Simulation summary

compound & symmetry & method & remark & result & measured \\
\hline
Sr$_{3}$Sc$_{2}$O$_{5}$I$_{2}$ & I2$_{1}$3 & DD-r²SCANH with spin-orbit coupling & - & calculated band gap 5.54 eV & - \\
CaVO$_{3}$(OH) & Cm & r2SCAN & - & formation energy per atom -2.53 eV/atom & - \\
Pb2ZrTiO6 & Cm & r²SCAN+rVV10 & - & formation energy per atom -2.67 eV/atom & - \\
Ac$_{2}$IrTl$_{4}$In$_{4}$ & P4/mmm & anisotropic Eliashberg theory in PBEsol & - & T$_{c}$ (aniso. Eliashberg) 0.2 K & - \\
YBC & Cmcm & r2SCAN & - & formation energy per atom -0.55 eV/atom & - \\
In2GaAlP4 & Pc & r2SCAN & - & cell volume per atom 22.9 A^3/atom & - \\
Mg$_{5}$Sb$_{2}$Br$_{4}$ & C2 & HSE06 & - & calculated band gap 2.10 eV & - \\
TlGeH & P$\bar{3}$m1 & r²SCAN+rVV10, from the optical spectrum & - & intraband plasma energy ħω_p 4.12 eV & - \\
MgIBr & R3m & HSE06 & - & calculated minimum vertical gap between the valence and conduction bands 4.22 eV & - \\
BaNi$_{2}$Sb$_{2}$ & I4/mmm & r²SCAN+rVV10, for the best-conducting or the mean polarisation & above a zero of ε1 at 0.98 eV that is too damped to count & lowest plasmon energy for the most conductive or the average polarisation 12.35 eV & - \\
double perovskite Na$_{2}$LiAlH$_{6}$ & - & r²SCAN+rVV10 & - & theoretical density 1.49 g/cm^3; energy relative to competing phases -11 meV atom⁻¹; cohesive energy per atom 2.48 eV/atom & density 1.405 g/cm³ \\
Li$_{2}$CdGeO$_{4}$ & I$\bar{4}$ & r2SCAN & - & magnetization M 0.00 μ_B/atom & - \\
TlCuZnS$_{2}$ & I$\bar{4}$m2 & r²SCAN, of the electrons alone & - & birefringence Δn 0.047; refractive index (RI) 2.900 & - \\
LuNi$_{2}$Ge$_{2}$ & I4/mmm & r²SCAN, from the optical spectrum & - & intraband plasma energy ħω_p 5.09 eV & - \\
TiWOs & I4mm & r2SCAN & - & theoretical density 15.44 g/cm^3; energy relative to competing phases 257 meV atom⁻¹; cohesive energy per atom 7.20 eV/atom; DOS at E$_{F}$ 0.59 per eV per atom & - \\
Hf$_{4}$Ti$_{2}$C & R$\bar{3}$m & r2SCAN & - & magnetization M 0.00 μ_B/atom & - \\